Calculated properties

hexagonal SrNi2Sn (P63/mmc, no. 194)
functional: r2SCAN
NN Ni–Sn separation: 2.53 Å
NN Sr–Ni separation: 2.96 Å

rhombohedral Cs4Mg3CdF12 (R-3m, no. 166)
functional: r2SCAN
NN Mg–F separation: 1.98 Å
NN Cd–F separation: 2.26 Å
NN Cs–F separation: 3.04 Å

rhombohedral Nd2Co15Ga2 (R-3m, no. 166)
functional: r2SCAN
nearest-neighbour spacing d(Co–Co): 2.38 Å
NN Co–Ga separation: 2.54 Å
NN Nd–Co separation: 2.92 Å

monoclinic La6SiBi2Te3 (C2/m, no. 12)
functional: r²SCAN+rVV10
NN La–Si separation: 3.05 Å
NN La–Bi separation: 3.24 Å
NN La–Te separation: 3.24 Å

monoclinic K2CeS3 (C2/m, no. 12)
functional: r²SCAN+rVV10
NN Ce–S separation: 2.75 Å
NN K–S separation: 3.03 Å

rhombohedral La2YIr9 (R-3m, no. 166)
functional: r2SCAN
nearest-neighbour spacing d(Ir–Ir): 2.60 Å
NN Y–Ir separation: 3.08 Å
NN La–Ir separation: 3.11 Å

tetragonal Zr2PdZn2 (P4/mbm, no. 127)
functional: r2SCAN
nearest-neighbour spacing d(Zn–Zn): 2.48 Å
NN Pd–Zn separation: 2.64 Å
NN Zr–Zn separation: 2.72 Å

MoPt6Zn (P4/mmm)
functional: r2SCAN
nearest-neighbour spacing d(Pt–Pt): 2.73 Å
NN Mo–Pt separation: 2.74 Å
NN Pt–Zn separation: 2.77 Å

orthorhombic Ca3InAl (Cmcm, no. 63)
functional: r2SCAN
NN Ca–Al separation: 3.24 Å
NN Ca–In separation: 3.24 Å

monoclinic Ra3TcO6 (C2/m, no. 12)
functional: r2SCAN
NN Tc–O separation: 1.87 Å
NN Ra–O separation: 2.65 Å

Ni8GaAs2 (C2/m)
functional: r2SCAN
NN Ni–As separation: 2.27 Å
NN Ni–Ga separation: 2.45 Å

tetragonal YRh3As (I4mm, no. 107)
functional: r2SCAN
NN Rh–As separation: 2.31 Å
NN Y–Rh separation: 2.96 Å

tetragonal Y3Rh2Pt (P4/mmm, no. 123)
functional: r2SCAN
NN Y–Rh separation: 2.96 Å
NN Y–Pt separation: 3.00 Å

tetragonal Pt4Si (I4/m, no. 87)
functional: r2SCAN
NN Pt–Si separation: 2.47 Å

monoclinic CsLiSnTe2 (C2/m, no. 12)
functional: r²SCAN+rVV10
NN Li–Te separation: 2.74 Å
NN Sn–Te separation: 2.83 Å
NN Cs–Te separation: 3.77 Å

monoclinic Sc2Nb4Si3C3 (C2/c, no. 15)
functional: r2SCAN
NN Nb–C separation: 2.16 Å
NN Sc–C separation: 2.30 Å
NN Nb–Si separation: 2.71 Å

hexagonal YMn6Ga2Sn4 (P6/mmm, no. 191)
functional: r2SCAN
NN Mn–Ga separation: 2.62 Å
NN Mn–Sn separation: 2.89 Å
nearest-neighbour spacing d(Sn–Sn): 2.93 Å
NN Y–Sn separation: 3.00 Å

NaNp2F8 (C2/m)
functional: r2SCAN
NN Np–F separation: 2.23 Å
NN Na–F separation: 2.28 Å

monoclinic Li4PtCrO6 (C2, no. 5)
functional: r2SCAN
NN Cr–O separation: 1.91 Å
NN Pt–O separation: 2.02 Å
NN Li–O separation: 2.04 Å

rhombohedral Ni2ScAsO6 (R3, no. 146)
functional: r²SCAN+U
NN As–O separation: 1.82 Å
NN Ni–O separation: 2.02 Å
NN Sc–O separation: 2.03 Å

tetragonal La5CuAg4 (P4/mmm, no. 123)
functional: r2SCAN
NN La–Cu separation: 3.18 Å
NN La–Ag separation: 3.29 Å

cubic MoMnFe2 (F-43m, no. 216)
functional: r2SCAN
NN Mn–Fe separation: 2.54 Å
NN Mo–Fe separation: 2.54 Å
NN Mo–Mn separation: 2.54 Å

triclinic PtInF6 (P-1, no. 2)
functional: r2SCAN
NN Pt–F separation: 1.98 Å
NN In–F separation: 2.02 Å

monoclinic K2Sr2PuO6 (C2/m, no. 12)
functional: r2SCAN
NN Pu–O separation: 2.05 Å
NN Sr–O separation: 2.48 Å
NN K–O separation: 2.75 Å